| compound | space group | functional | remark | formation energy referenced to the I-4 phases of ZnIn2Te4 and ZnGa2Te4 [meV/atom] |
|---|---|---|---|---|
| Zn2In3GaTe8 | C2 | HSEsol | doubtful: it includes the strain energy of another functional's geometry | 4.580 |